Q: What does hybrid DFT (HSE06) give for TiGe2O6(0 0 1) surface in No. 5 (5.9-Å-thick slab)?
A: The computed band gap is 4.4 eV.